Computed values

CaMgLa4Se6 (P2/m) / r2SCAN / density: 5.627 g/cm³ / mean distance to the nearest neighbour: 2.917 Å / lattice constant a: 7.314 Å / lattice constant b: 4.207 Å / lattice constant c: 10.49 Å / β of the conventional cell: 90.02 °
monoclinic ordered Hf1.5Zr0.5Ni2GaSb (C2, No. 5) / HSE06 / density: 9.799 g/cm³ / mean distance to the nearest neighbour: 2.544 Å / lattice constant a: 8.420 Å / lattice constant b: 11.89 Å / lattice constant c: 5.954 Å / β of the conventional cell: 135.0 °
orthorhombic LiCu3AgZn4 (Imm2, No. 44) / r2SCAN / density: 7.899 g/cm³ / mean distance to the nearest neighbour: 2.585 Å / lattice constant a: 3.735 Å / lattice constant b: 8.026 Å / lattice constant c: 7.952 Å / mean distance from Ag to its 12 nearest neighbours: 2.696 Å
triclinic Mg2Cd4Te3Se3 (P1, No. 1) / HSE06 / density: 4.952 g/cm³ / mean distance to the nearest neighbour: 2.664 Å / lattice constant a: 7.707 Å / lattice constant b: 7.710 Å / lattice constant c: 7.714 Å / mean distance from Te to its 4 nearest neighbours: 2.811 Å
monoclinic ordered Ba0.5Sr1.5MgSi2O7 (Cm, No. 8) / HSE06 / density: 3.820 g/cm³ / mean distance to the nearest neighbour: 1.809 Å / lattice constant a: 11.50 Å / lattice constant b: 11.35 Å / lattice constant c: 5.234 Å / β of the conventional cell: 90.69 °
tetragonal K4Sr3CdBi4 (I-42m, No. 121) / r2SCAN / density: 4.410 g/cm³ / mean distance to the nearest neighbour: 3.352 Å / lattice constant a: 7.809 Å / lattice constant c: 16.89 Å / mean distance from Sr to its 4 nearest neighbours: 3.339 Å / mean distance from Cd to its 4 nearest neighbours: 3.173 Å
rhombohedral ordered Si0.125Ge0.875N2 (R-3, No. 148) / HSE06 / density: 6.376 g/cm³ / mean distance to the nearest neighbour: 1.622 Å / lattice constant a: 6.542 Å / lattice constant c: 16.03 Å / mean distance from Si to its 6 nearest neighbours: 1.921 Å / mean distance from Ge to its 6 nearest neighbours: 1.996 Å
Fe9Al8In4 (P1) / PBEsol / density: 6.517 g/cm³ / mean distance to the nearest neighbour: 2.472 Å / lattice constant a: 6.318 Å / lattice constant b: 6.488 Å / lattice constant c: 7.939 Å / mean distance from Al to its 6 nearest neighbours: 2.553 Å